| Compound | Case | Method | Remark | Result |
|---|---|---|---|---|
| clean NiSi(010) surface (indexed in Pnma with b as the shortest axis) | surface Si atom (bonded to 4 Ni and Si, and to O of the adsorbate; 0.1 Å below the adsorbate-free surface's top heavy atom; one of 2 alike) beside intact adsorbed hexafluoroacetylacetone (enol), at a coverage of 0.89/nm² | RPBE ΔSCF on r²SCAN+rVV10 geometries | its lab check passed, but had no case like this; the thin slab distorts; the surface is metastable, as it has a lower form | BE(Si 2p3/2) relative to the Fermi edge with single-line experimental calibration 100.09 eV; Si 2p3/2 chemical shift referenced to the substrate's own Si 2p3/2 line 0.41 eV |
| Si(111), with one H on each top Si atom | surface Si atom (bonded to 3 Si, and to Hf of the adsorbate; 0.2 Å above the adsorbate-free surface's top heavy atom) beside the adsorbed product of the step Si-H* + Hf(NEtMe)4 → Si-Hf(NEtMe)3* + HNEtMe, coverage 0.87 per nm² | r²SCAN ΔSCF on r²SCAN+rVV10 geometries | its lab check passed, but had no case like this; the product may have lower forms | Si 2p3/2 core-electron binding energy (CEBE) from the adsorbate-free substrate's vacuum level on a scale anchored to one measured line 103.61 eV; Si 2p3/2 chemical shift referenced to the substrate's own Si 2p3/2 line -0.39 eV; Si 2p3/2 CLS in the initial-state approximation, relative to the substrate peak -0.40 eV; screening component of the substrate-referenced silicon 2p3/2 binding-energy shift 0.01 eV |
| α-cristobalite SiO2(101) with 4.9 single silanols per nm² | Si atom (in C4H11OSi; bonded to O and 2 C, and to O of the surface) of the adsorbed product of the step O-H* + SiMe3(OEt) → O-SiMe2(OEt)* + CH4, coverage 0.61 per nm² | PBEsol ΔSCF on r²SCAN+rVV10 geometries | its lab check passed, but had no case like this; the product may have lower forms | Si 2p3/2 core-electron binding energy (CEBE) from the adsorbate-free substrate's vacuum level on a scale anchored to one measured line 107.51 eV; Si 2p3/2 chemical shift referenced to the substrate's own Si 2p3/2 line -0.90 eV |
| amorphous InGaZnO4 with 6.9 OH per nm² | Si atom (in H8NSi3; bonded to 2 H and N, and to O of the surface) of reacted trisilylamine (split into H8NSi3 (on O) and H (on Ga)), coverage 0.86 per nm² | HSE06 ΔSCF on r²SCAN+rVV10 geometries | its lab check passed, but had no case like this; one small patch, and a learned potential made the glass; the surface is metastable, as it has a lower form; other products may be lower | Si 2p3/2 core-electron binding energy (CEBE) from the adsorbate-free substrate's vacuum level on a scale anchored to one measured line 106.27 eV |
| β-Si3N4 (0001) with surface densities of 6.0 nm⁻² for NH2 and 6.0 nm⁻² for NH | Si atom (in ClH2Si; bonded to 2 H and Cl, and to N of the surface) of the adsorbed product of the step N-H* + SiH2Cl2 → N-SiH2Cl* + HCl, at a coverage of 0.67/nm² | HSE06 ΔSCF on r²SCAN+rVV10 geometries | its lab check passed, but had no case like this; the product may have lower forms | Si 2p3/2 core-electron binding energy (CEBE) from the adsorbate-free substrate's vacuum level on a scale anchored to one measured line 105.97 eV; Si 2p3/2 chemical shift referenced to the substrate's own Si 2p3/2 line 1.29 eV |
| bare CoSi2(111), ending in a Si-Co-Si trilayer | surface Si atom (bonded to 3 Co and 2 Si, and to Sn of the adsorbate; 0.1 Å below the adsorbate-free surface's top heavy atom) beside reacted Sn(NMe2)4 (split into C6H18N3Sn (on Co and Si) and C2H6N (on Si)), coverage 0.91 per nm² | r²SCAN ΔSCF on r²SCAN+rVV10 geometries | its lab check passed, but had no case like this; other products may be lower | BE(Si 2p3/2) relative to the Fermi edge with single-line experimental calibration 98.86 eV; Si 2p3/2 chemical shift referenced to the substrate's own Si 2p3/2 line -0.53 eV; Si 2p3/2 CLS in the initial-state approximation, relative to the substrate peak -0.34 eV; screening component of the substrate-referenced silicon 2p3/2 binding-energy shift -0.19 eV |
| clean (001)-oriented C54 TiSi2 surface | surface Si atom (bonded to 4 Ti and Si, and to Ru of the adsorbate; 0.1 Å above the adsorbate-free surface's top heavy atom) beside intact adsorbed RuCp2, at a coverage of 0.64/nm² | PBEsol ΔSCF on r²SCAN+rVV10 geometries | its lab check passed, but had no case like this; the thin slab distorts; the surface is metastable, as it has a lower form; partly dissociated, with a bond stretched by over 18% | BE(Si 2p3/2) relative to the Fermi edge with single-line experimental calibration 99.37 eV; Si 2p3/2 chemical shift referenced to the substrate's own Si 2p3/2 line 0.22 eV |
| pristine tungsten (110) substrate | Si atom (bonded to 2 H and N, and to 2 W of the surface; one of 2 alike) of intact adsorbed trisilylamine, at a coverage of 0.88/nm² | r²SCAN ΔSCF on r²SCAN+rVV10 geometries | its lab check passed, but had no case like this; partly dissociated, with a bond stretched by over 18%; at best metastable, as a reacted form is lower | BE(Si 2p3/2) relative to the Fermi edge with single-line experimental calibration 100.60 eV |